First-principles data

C15 ScAl2 (Fd-3m) was studied in r2SCAN, where its reflectance at 450 nm equals 55 %, its reflectance at 550 nm equals 64 %, its reflectance at 633 nm equals 66 % and its reflectance at 650 nm equals 64 %.

Within r2SCAN, Ho5NiPb3 (P63/mcm) is found to have a mean atomic volume of 26.3 A^3/atom.

Within r2SCAN+rVV10, Y5Ir2Te2 (Cmce) is found to have a bare plasma frequency ω_pl of 1.55 eV, an rms Fermi velocity ⟨v_F²⟩^(1/2) of 2.38 ×10⁵ m/s, a ρ·λ of 54.2 ×10⁻¹⁶ Ω m², an ω_p,min of 1.04 eV, a max. plasma freq. of 1.76 eV and a resistivity × MFP along the best axis of 42.1 ×10⁻¹⁶ Ω m².

Within HSE06, MgGa2TeSe3 (P1) is found to have a theoretical E_g (direct) of 2.63 eV, a theoretical band gap with SOC of 2.49 eV and a theoretical spin-orbit-corrected direct band-gap energy of 2.49 eV.